Simulation summary

1. NdP5 in P21/m, (010) surface, ending in P over P, P and P, from the bulk band edges: r²SCAN (remark: 4f levels left out) IP 5.2 eV